{"compound": "LiCd₂GaTe₄ (lithium cadmium gallium telluride)", "space_group": "I-42m", "method": "TASK", "remark": "doubtful", "electron effective mass [electron masses]": 0.24}
{"compound": "In₃GaAl₂P₆ (indium gallium aluminum phosphide)", "space_group": "Cm", "method": "r2SCAN", "electron effective mass [electron masses]": 0.35}
{"compound": "LaBrI₂", "space_group": "Cmcm", "method": "rVV10", "electron effective mass [electron masses]": 1.86}
{"compound": "Rb₃LuF₆ (rubidium lutetium fluoride)", "space_group": "C2/m", "method": "r2SCAN", "electron effective mass [electron masses]": 0.53}
{"compound": "ZnCd4Se2S3", "space_group": "C2", "method": "PBEsol", "electron effective mass [electron masses]": 0.09}
{"compound": "InGa₃P₂Sb₂", "space_group": "C2", "method": "HLE16", "electron effective mass [electron masses]": 0.05}
{"compound": "Cd₃ZnSTe₃", "space_group": "Amm2", "method": "r2SCAN", "electron effective mass [electron masses]": 0.11}
{"compound": "In₂Po₅", "space_group": "C2/m", "system": "sheet, N = 2 layers", "method": "r2SCAN+D4", "electron effective mass [electron masses]": 0.20}
{"compound": "LiBi₃O₄At₂", "space_group": "Amm2", "method": "HSE06", "electron effective mass [electron masses]": 0.33}
{"compound": "Cd₃Zn₂Te₃Se₂", "space_group": "Cm", "method": "HISS", "electron effective mass [electron masses]": 0.12}
{"compound": "HgTlInPbBr4", "space_group": "Cm", "method": "MS0", "electron effective mass [electron masses]": 0.40}
{"compound": "HfPt₂Se₄TeS", "space_group": "P1", "method": "rev-vdW-DF2", "remark": "doubtful", "electron effective mass [electron masses]": 0.45}